Computed values

Formula & Symmetry & Functional & Result \\
\hline
Br₈LaPb₂Tl & No. 10 & r2SCAN+rVV10 & mean Bader charge (Tl) 0.69 e; mean Bader charge (Pb) 1.23 e; mean Bader charge (La) 2.02 e; mean Bader charge (Br) -0.65 e \\
Al₉Cu₂Y & No. 141 & r²SCAN & mean Bader charge (Y) 1.60 e; mean Bader charge (Cu) -1.96 e; mean Bader charge (Al) 0.26 e \\
CsNdS₂ & No. 166 & r2SCAN+rVV10 & mean Bader charge (Cs) 0.79 e; mean Bader charge (Nd) 1.97 e; mean Bader charge (S) -1.38 e \\
Ag2CdGeTe2Se2 & C2 & r2SCAN+rVV10 & mean Bader charge (Ag) 0.23 e; mean Bader charge (Cd) 0.71 e; mean Bader charge (Ge) 0.75 e; mean Bader charge (Te) -0.33 e; mean Bader charge (Se) -0.63 e \\
AsCa₂CdP & No. 36 & r2SCAN+rVV10 & mean Bader charge (Ca) 1.43 e; mean Bader charge (Cd) 0.29 e; mean Bader charge (As) -1.60 e; mean Bader charge (P) -1.56 e \\
CaF₆RbTi & No. 74 & r2SCAN+U & mean Bader charge (Rb) 0.93 e; mean Bader charge (Ca) 1.70 e; mean Bader charge (Ti) 2.19 e; mean Bader charge (F) -0.80 e \\
Hf₃P₄V & No. 156 & r²SCAN & mean Bader charge (Hf) 1.78 e; mean Bader charge (V) 1.22 e; mean Bader charge (P) -1.64 e \\
Au₃Ga₂La & No. 12 & r²SCAN & mean Bader charge (La) 1.66 e; mean Bader charge (Au) -0.73 e; mean Bader charge (Ga) 0.27 e \\
MnPd₂Rh₅ & No. 139 & r²SCAN & mean Bader charge (Mn) 0.93 e; mean Bader charge (Rh) -0.15 e; mean Bader charge (Pd) -0.08 e \\
AsGeLa₂Pd₂ & No. 187 & r²SCAN & mean Bader charge (La) 1.64 e; mean Bader charge (Pd) -0.79 e; mean Bader charge (Ge) -0.76 e; mean Bader charge (As) -0.96 e \\
Br₁₂Cr₃Cs₄Na & No. 229 & r2SCAN+U+rVV10 & mean Bader charge (Cs) 0.85 e; mean Bader charge (Na) 0.87 e; mean Bader charge (Cr) 1.37 e; mean Bader charge (Br) -0.70 e \\
O₅PaRb₅ & No. 15 & r²SCAN & mean Bader charge (Rb) 0.81 e; mean Bader charge (Pa) 2.77 e; mean Bader charge (O) -1.37 e \\
FeGaLa₃S₇ & No. 173 & r²SCAN & mean Bader charge (La) 1.95 e; mean Bader charge (Fe) 1.08 e; mean Bader charge (Ga) 1.31 e; mean Bader charge (S) -1.18 e \\
NiAu6Zn12 & R-3m & r²SCAN & mean Bader charge (Ni) -0.07 e; mean Bader charge (Au) -0.64 e; mean Bader charge (Zn) 0.33 e \\
BBa₃PS₇ & No. 62 & r2SCAN+rVV10 & mean Bader charge (Ba) 1.52 e; mean Bader charge (B) 1.75 e; mean Bader charge (P) 1.63 e; mean Bader charge (S) -1.13 e \\
C₁₂H₁₆Cl₃Cu₃N₄ & No. 2 & r2SCAN+rVV10 & mean Bader charge (N) -1.30 e; mean Bader charge (H) 0.07 e; mean Bader charge (Cu) 0.67 e; mean Bader charge (C) 0.34 e; mean Bader charge (Cl) -0.67 e \\
Ag₅Al₂Ga & No. 71 & r²SCAN & mean Bader charge (Ag) -0.30 e; mean Bader charge (Ga) -0.24 e; mean Bader charge (Al) 0.87 e \\
Au₂F₈Sr & No. 58 & r²SCAN & mean Bader charge (Sr) 1.77 e; mean Bader charge (Au) 1.56 e; mean Bader charge (F) -0.61 e \\
AuIn3O6 & P-1 & r²SCAN & mean Bader charge (Au) 1.17 e; mean Bader charge (In) 1.97 e; mean Bader charge (O) -1.18 e \\
La4PtAl & P21/m & r²SCAN & mean Bader charge (La) 0.92 e; mean Bader charge (Pt) -2.08 e; mean Bader charge (Al) -1.61 e \\
FrGa₃ & No. 119 & r²SCAN & mean Bader charge (Fr) 0.67 e; mean Bader charge (Ga) -0.22 e \\
Pd₂PtSn & No. 216 & r²SCAN & mean Bader charge (Pd) -0.16 e; mean Bader charge (Pt) -0.64 e; mean Bader charge (Sn) 0.97 e \\
Na3NpO4(OH)2·6H2O & C2/c & r2SCAN+rVV10 & mean Bader charge (Na) 0.89 e; mean Bader charge (Np) 2.95 e; mean Bader charge (O) -1.19 e; mean Bader charge (H) 0.62 e \\
Bi2ZnSe4 & C2/m & r2SCAN+rVV10 & mean Bader charge (Bi) 1.14 e; mean Bader charge (Zn) 0.86 e; mean Bader charge (Se) -0.79 e \\